{"formula": "4H-SiC", "case": "Be-Al pair (Be_{Si}–Al_{Si}), 4H polytype, charge 0, spin 1/2, on the hexagonal site of Si and the quasi-cubic site of Si, about Cs symmetry, nucleus: Si with 4 C at 1.87 to 1.90 Å, 1.87 Å from the atom with the most spin, mean of 2 alike, the higher in isotropic coupling's size of 2 such", "xc": "HSE06 hybrid DFT", "remark": "the ground state is unsure; may be spin-contaminated; the isotropic part lacks core polarization", "isotropic hyperfine interaction with the ²⁹Si nucleus [MHz]": 20.0, "²⁹Si anisotropic HFCC A_aniso (A∥ = A_iso + 2A_aniso) [MHz]": 0.50}
{"formula": "a-HfO2 functionalized with OH at 6.7 groups/nm²", "case": "N atom (bonded to 2 C and Mo; one of 2 alike) of intact adsorbed Mo(NMe2)4, surface coverage 0.84 nm⁻²", "xc": "r2SCAN+rVV10", "remark": "one small patch, and a learned potential made the glass; a lower magnetic state wasn't used; at best metastable, as a reacted form is lower", "shortest N–C bond length [Å]": 1.45, "maximum N–C bond length [Å]": 1.46, "nitrogen–molybdenum bond length [Å]": 1.95, "vertical position with respect to the top non-H surface atom prior to adsorption [Å]": 0.9}
{"formula": "amorphous mixed oxide of indium, gallium and zinc in the atomic proportions 5:1:6", "case": "O atom (bonded to 2 In and 2 Zn; 3.25 Å from the defect) at an O vacancy (charge +2; the missing O was bonded to 4 Zn; nearest metals Zn at 2.0 Å, Zn at 2.1 Å, Zn at 2.1 Å, Zn at 2.3 Å and Ga at 3.3 Å)", "xc": "r2SCAN meta-GGA", "remark": "not checked against measurements; a learned potential made the glass; without the cell's charged background, about 0.2 eV higher per unit of positive charge; with the core hole its sign may differ", "initial-state contribution to the O 1s binding energy shift from the average over O atoms in the defect-free film [eV]": 0.12, "initial-state ΔBE(O 1s) vs. the same atom without the defect [eV]": -0.04}
{"formula": "gaseous Mo(GeH3O)(OH)Cl2", "xc": "PW6B95-D3(BJ)//ωB97X-D3(BJ)", "remark": "the singlet is spin-contaminated, so the true gap may be twice this", "E_S − E_T [kJ/mol]": 31.3}
{"formula": "Mo", "sg": "Im-3m", "case": "ordered alloy with Pd substituting for 1 of 16 Mo atoms, charge-neutral Mo15Pd cell with Pm-3m symmetry, uniaxial tensile loading along [100], all other stress components relaxed to zero", "xc": "RPBE", "true tensile stress at 12.5% strain [GPa]": 19.8, "true tensile stress at 15% strain [GPa]": 18.5}
{"formula": "OH-terminated α-cristobalite SiO2(101) with 4.9 single Si-OH groups per nm²", "case": "band of the O-H stretch of weakly hydrogen-bonded OH bonded to Si (3 modes per cell) at the reacting site after the step O-MoCl4* + BEt3 → O-MoEtCl3* + BEt2Cl (earlier: MoCl5 binds at O-H and loses Cl as HCl), slab model with a cell area of 1.6 nm²", "xc": "r2SCAN+rVV10", "remark": "the product may have lower forms", "average length of the stretching bonds [Å]": 0.965, "Cartesian force constant of the bonded pair projected onto the bond axis [eV/Å²]": 48.1, "H-bond distance from H to the acceptor Cl or O [Å]": 2.55}
{"formula": "Ir(111)-(2×2)-O (θ = 1/4, fcc sites)", "case": "surface Ir atom (bonded to O and 9 Ir, and to Cl of the adsorbate; 1.1 Å below the adsorbate-free surface's top heavy atom) beside intact adsorbed MoOCl4, surface coverage 0.98 nm⁻²", "xc": "r2SCAN ΔSCF on r2SCAN+rVV10 geometries", "remark": "its lab check passed, but had no case like this; at best metastable, as a reacted form is lower", "Ir 4f7/2 core-level binding energy relative to E_F (calibrated against one experimental peak) [eV]": 60.96, "Ir 4f7/2 relative binding energy (substrate line set to zero) [eV]": 0.15, "Ir 4f7/2 XPS shift due to initial-state effects, measured from the substrate's own peak [eV]": 0.05, "screening component of the substrate-referenced iridium 4f7/2 binding-energy shift [eV]": 0.10}
{"formula": "near-interface Si vacancy, HfO2/SiO2 on (110) Si", "case": "Si region, 2.8 Å from its upper (110) boundary with SiO2 (interface no. 1), 4 Si in the site's first coordination shell", "xc": "r2SCAN meta-GGA", "remark": "one site in one model; includes a wider rearrangement of the stack; the same calculation in HSE06 missed its lab check", "U_eff (q = 0) [eV]": 1.60}
{"formula": "an extra Y atom in amorphous Si2N2O", "case": "charge +1, Fermi level at mid-gap, mean over cells' lowest sites", "xc": "r2SCAN meta-GGA", "remark": "not checked against measurements; a learned potential made the glass; the guest binds to a flaw of the glass in some cells; the glass settled further in some cells", "dissolution energy relative to bulk Y [eV]": -2.67, "solution energy referenced to the isolated Y atom [eV]": -6.78}
{"formula": "monoclinic Ga2O3", "case": "Cr substituting for Ga, charge +3, on the Ga site with 4 O at 1.84 to 1.87 Å, atom: Ga with 6 O at 1.88 to 2.37 Å, 3.6 Å from the defect", "xc": "HSE06 ΔSCF on r2SCAN geometries", "remark": "such values missed their lab check, which had only other elements", "Ga 2p BE shift referenced to the same crystallographic site in the pristine host [eV]": 1.11, "Ga 2p BE shift referenced to the mean over Ga sites in the pristine host [eV]": 1.07}
{"formula": "amorphous Ga-Zn oxide (Ga:Zn = 5:1)", "case": "O atom (bonded to 3 Ga; 3.46 Å from the defect) at interstitial H (charge -1; as H on metal; nearest metals Ga at 1.6 Å, Ga at 2.7 Å, Ga at 3.2 Å, Ga at 3.2 Å and Zn at 3.4 Å)", "xc": "r2SCAN meta-GGA", "remark": "such values missed their lab check; a learned potential made the glass; usually not the lowest form at this charge; includes a lasting rearrangement of the glass; the sign means little, as η is near 1", "C_Q(¹⁷O) [MHz]": -3.93, "η (EFG)": 0.92}
{"formula": "interstitial carbon close to the interface of SiO2 with the (11-20) face of 4H-SiC", "case": "defect bonded to 2 O and 1 Si at q = +2 and to 2 O and 1 Si at q = -2, located in amorphous SiO2 2.5 Å from interface 2", "xc": "HISS", "remark": "one site in one model; includes a wider rearrangement of the stack; its rebonding leaves an atom further out short of a bond; the defect moves or rebonds away from this site; the same calculation in HSE06 missed its lab check", "U_eff (q = 0) [eV]": 1.72}